| Crystal | Space group | Functional | Mean Bader charge (Pb) [e] | Mean Bader charge (Mn) [e] | Mean Bader charge (H) [e] | Mean Bader charge (Cl) [e] |
|---|---|---|---|---|---|---|
| monoclinic PbMnH2Cl8 | C2/m | r²SCAN+U+rVV10 | 1.36 | 1.66 | 0.41 | -0.48 |